DFT results

formula & case & theory & nearest-neighbor Mg-Rh distance (shortest) [Å] & Bader charge on the magnesium solute [e] & solute-induced expansion normal to the boundary (relative to the clean boundary) [Å] \\
\hline
Mg at the Σ = 9 (221)[1-10] symmetric tilt grain boundary in fcc Rh & dopant on Rh site, 2.31 dopant atoms/nm² & r2SCAN & 2.69 & 1.62 & 0.02 \\